We ran rev-vdW-DF2 on the decomposition SiHF2* → SiF2* + H* over MnP-structured RhSi (011), Si termination, axes b < a < c (remark: not checked against measurements) and found that its Δ_rE for separately adsorbed species is -0.21 eV. When Ta(CH3)(NH2)Cl2* → Ta(NH2)Cl2* + CH3* on TaN(10-11) (ε phase, N-term.) is calculated with r2SCAN+rVV10//rev-vdW-DF2 (remark: this method puts whole depositions too far uphill), the Δ_rE for separately adsorbed species is -0.43 eV. We ran r2SCAN+rVV10//rev-vdW-DF2 on the reaction Ti(N(CH3)2)2* → Ti(CH3NCH2)(N(CH3)2)* + H* on Si-terminated C49-TiSi2(021) (axes a < c < b) (remark: this method puts whole depositions too far uphill) and found that its Δ_rE for separately adsorbed species is -0.10 eV. When the reaction MoO2(acac)2* + O* → MoO2(CH3C(O)CHC(CH2)O)(acac)* + OH* on Mo(111) (acac: acetylacetonate) is calculated with r2SCAN+rVV10//rev-vdW-DF2 (remark: this method puts whole depositions too far uphill), the Δ_rE for separately adsorbed species is -0.80 eV. We ran r2SCAN+rVV10 on the reaction C6H13S* → C6H12 + SH* at a full inhibitor layer of hexanethiol (bound by HexSH → C6H13S* + ½ H2; 6.1 per nm²) on bare Cu(111) (1.48 nm² cell) (remark: this method missed its lab check on layers' densities and losses) and found that its ΔE_rxn to the separated products is 1.81 eV. We ran optB88-vdW//rev-vdW-DF2 on breakdown of CHNH already adsorbed on Al/Ni-terminated NiAl(110) into CH* and NH* (remark: not checked against measurements) and found that its Δ_rE for separately adsorbed species is -0.45 eV. When the reaction COH* → OH* + C* on Al-terminated Al3Ta(110) is calculated with rev-vdW-DF2 (remark: not checked against measurements), the Δ_rE for separately adsorbed species is -1.27 eV. When surface decomposition of SiBr3N(CH3)2* to SiBr2N(CH3)2* + Br* on the Si termination of NbSi2(10-12) is calculated with optB88-vdW//rev-vdW-DF2 (remark: not checked against measurements), the Δ_rE for separately adsorbed species is -1.60 eV. When the reaction cyclo[C(CH2CH3)(Si)CHCHCHCH]* → (EtCp)* + Si* on Si-terminated NiSi2(111) is calculated with optB88-vdW//rev-vdW-DF2 (remark: not checked against measurements), the Δ_rE for separately adsorbed species is -0.36 eV. We ran RPBE//rev-vdW-DF2 on the reaction WBr5* + Al* → WBr4* + AlBr* on W(110) (remark: this method puts whole depositions too far uphill) and found that its Δ_rE for separately adsorbed species is -1.07 eV. When the reaction O-H* + Ru(EtCp)2 → O-Ru(EtCp)* + EtCpH (Ru(EtCp)2 = bis(ethylcyclopentadienyl)ruthenium) at a full inhibitor layer of trimethoxy(propyl)silane (bound by Si(nPr)(OMe)3 + H* → SiC5H13O2* + CH4O; 2.5 per nm²), less one molecule per cell, on amorphous HfO2 with 6.7 OH/nm² (cell footprint 1.19 nm²) is calculated with r2SCAN+rVV10 (remark: not checked against measurements; a surface atom is drawn up, over an unknown barrier; one patch of a glass that a learned potential made), the reaction energy with the products still adsorbed, referenced to the separated reactants is 1.64 eV. We ran rev-vdW-DF2//r2SCAN+rVV10 on the etch step *NbCl + *Cl → NbCl2(g) (the Nb is an adatom, and takes Cl from the terrace) on Nb(110) with 3.3 Cl/nm² on the terrace (simulation cell with a 1.23 nm² cross-section parallel to the surface) (remark: not checked against measurements; its electronic state is in doubt) and found that its ΔE_r for forming the adsorbed products, before they desorb is 0.23 eV and its ΔE_rxn with the product adsorbed in its lowest-energy form found is 0.06 eV. We ran RPBE//rev-vdW-DF2 on dissociation of adsorbed SiCl3I into adsorbed SiCl3 and an adsorbed I atom on Si-terminated PtSi(011) (axes b < a < c) (remark: not checked against measurements) and found that its Δ_rE for separately adsorbed species is -1.51 eV. When the reaction HCOOH* → CHOH* + O* on Rh(111) precovered with 9.9 CO per nm² (1.01 nm² cell) is calculated with optB88-vdW//rev-vdW-DF2 (remark: not checked against measurements), the Δ_rE for separately adsorbed species is 1.09 eV. We ran r2SCAN+rVV10//rev-vdW-DF2 on surface decomposition of SiHI2* to SiI2* + H* on the Si termination of CoSi2(111) (remark: not checked against measurements) and found that its Δ_rE for separately adsorbed species is -0.38 eV. We ran r2SCAN+rVV10 on the reaction O-H* + AlMe3 → O-AlMe2* + CH4 (first ligand exchange) on hydroxylated anatase TiO2(001) (4.7 terminal OH nm⁻²) (cell cross-section 1.28 nm² parallel to the surface) (remark: not checked against measurements; other bonds change too) and found that its E(separated products) − E(separated reactants) is -2.48 eV and its reaction energy ΔE, separated reactants → adsorbed products (before desorption) is -2.33 eV. When the loss of one H atom from adsorbed CHNH2 to the Ni(111) surface, leaving CNH2* and H* is calculated with rev-vdW-DF2 (remark: not checked against measurements), the Δ_rE for separately adsorbed species is -0.67 eV. We ran RPBE//rev-vdW-DF2 on the reaction SiN(CH3)2* → N(CH3)2* + Si* on Si-terminated IrSi(011) (axes b < a < c) (remark: not checked against measurements) and found that its Δ_rE for separately adsorbed species is -0.18 eV. We ran RPBE//rev-vdW-DF2 on the reaction SiCl2OCH(CH2N(CH3)2)(CH3)* → dmap* + SiCl2* on Ni/Si-terminated NiSi(010) (axes b < a < c) (dmap: 1-dimethylamino-2-propoxide) (remark: not checked against measurements; the surface itself rearranges) and found that its Δ_rE for separately adsorbed species is 0.00 eV. We ran optB88-vdW//rev-vdW-DF2 on the reaction Ru(tmm)(CO)3* → Ru(tmm)(CO)2* + CO* on Ru(10-11) (tmm: trimethylenemethane) (remark: this method puts whole depositions too far uphill) and found that its Δ_rE for separately adsorbed species is -0.88 eV. When the reaction MoO2Br2 → MoO2Br* + Br* on amorphous MoO3 with 4.1 OH per nm² (a model of molybdenum's native oxide) (1.46 nm² cell) is calculated with r2SCAN+rVV10 (remark: not checked against measurements; one patch of a glass that a learned potential made), the reaction energy with the products still adsorbed, referenced to the separated reactants is -0.62 eV. When the loss of one H atom from adsorbed Ir(CH2CHCH2)2 to the Ir(111) surface, leaving Ir(CH2CHCH2)(CH2CCH2)* and H* is calculated with RPBE//rev-vdW-DF2 (remark: this method puts whole depositions too far uphill), the Δ_rE for separately adsorbed species is -0.27 eV. We ran r2SCAN+rVV10//rev-vdW-DF2 on breakdown of Ti(NH3)I3 already adsorbed on N/Ti-terminated TiN(100) into TiI3* and NH3* (remark: this method puts whole depositions too far uphill) and found that its Δ_rE for separately adsorbed species is 0.30 eV. When the etch step *PtCl3 + *Cl → PtCl4(g) (the Pt is an adatom, and takes Cl from the terrace) on Pt(111) with 0.9 Cl/nm² on the terrace (simulation cell with a 1.07 nm² cross-section parallel to the surface) is calculated with r2SCAN+rVV10 (remark: not checked against measurements; its electronic state is in doubt; the open-shell product is less sure), the reaction energy including product desorption is 4.96 eV, the desorption energy (E_des) of the gas-phase product is 4.88 eV and the ΔE_des of the volatile product from its most stable adsorbed configuration located is 4.95 eV. When the reaction I* + H* → HI(g) (recombinative desorption) at facing atoms of two dimer rows (Ge-I and Ge-H) on otherwise bare Ge(001)-(2×1) (cell cross-section 2.56 nm² parallel to the surface) is calculated with r2SCAN+rVV10 (remark: not checked against measurements), the ΔE_rxn (separated products) is 1.97 eV. When the reaction [C2H3O2]* + Ru(acac)3 → acac* + [C2H3O2]Ru(acac)2 (Ru(acac)3 = tris(acetylacetonato)ruthenium) at a full inhibitor layer of acetic acid (bound by AcOH + OH* → C2H3O2* + H2O; 0.7 per nm²) on methylated amorphous SiO2 with 2.8 Si-CH3/nm² and 1.4 OH/nm² (model of SiOCH) (cell footprint 1.45 nm²) is calculated with HSE06-D3(BJ)//r2SCAN+rVV10 (remark: not checked against measurements; one patch of a glass that a learned potential made; the slab may have a lower form), the E(separated products) − E(separated reactants) is 0.50 eV. When *Al(CH3CH(CH2)CH3)3Cl → *Al(CH3CH(CH2)CH3)3 + *Cl on CoAl(110) (Al/Co termination) is calculated with rev-vdW-DF2 (remark: this method puts whole depositions too far uphill), the Δ_rE for separately adsorbed species is -0.56 eV. We ran RPBE//rev-vdW-DF2 on the reaction SiF* → F* + Si* on Si/Ti-terminated Ti5Si3(0001) (remark: not checked against measurements; its magnetic state may differ from rev-vdW-DF2's; the program warned about an electronic state) and found that its Δ_rE for separately adsorbed species is -0.92 eV. We ran r2SCAN+rVV10//rev-vdW-DF2 on the reaction W(CH3)2* → W(CH2)(CH3)* + H* on Si-terminated tetragonal WSi2(112) (remark: this method puts whole depositions too far uphill) and found that its Δ_rE for separately adsorbed species is -0.32 eV. When the reaction O-H* + HfCp2Cl2 → O-Hf(C5H5)2Cl* + HCl (HfCp2Cl2 = dichlorobis(cyclopentadienyl)hafnium) on amorphous Al2O3 with 7.2 OH/nm² (cell footprint 1.11 nm²) is calculated with optB88-vdW//r2SCAN+rVV10 (remark: not checked against measurements; one patch of a glass that a learned potential made; the slab has a lower form), the reaction energy with the products still adsorbed, referenced to the separated reactants is -1.08 eV, the E(separated products) − E(separated reactants) is -0.79 eV and the product desorption energy is 0.29 eV. We ran RPBE//rev-vdW-DF2 on the reaction CH2C* → CH2* + C* on Si-terminated HfSi(210) (axes b < c < a) (remark: not checked against measurements; the surface itself rearranges) and found that its Δ_rE for separately adsorbed species is 1.10 eV. We ran r2SCAN+rVV10//rev-vdW-DF2 on the CH3C_ad → CH3_ad + C_ad step on the Ru/Si-terminated RuSi(110) slab (CsCl-type lattice) (remark: not checked against measurements) and found that its Δ_rE for separately adsorbed species is 0.83 eV.